crystal & symmetry & system & method & remark & result \\
\hline
rhombohedral ordered LiTa$_{0.5}$Nb$_{0.5}$O$_{3}$ & R$\bar{3}$, rhombohedral & at 8 GPa & PBEsol & - & lattice constant a 5.071 Å; lattice constant c 13.56 Å; density 6.328 g/cm³; mean distance to the nearest neighbour 1.930 Å; shortest distance from Ta to its first shell of neighbours 1.967 Å; longest distance from Ta to its first shell of neighbours 1.967 Å \\
orthorhombic ScPb$_{2}$NbO$_{6}$ & Pmm2, orthorhombic & under uniaxial strain of +1.6% in the [010] direction, other dimensions fixed & PBEsol & doubtful & electron effective mass 0.80 m_e \\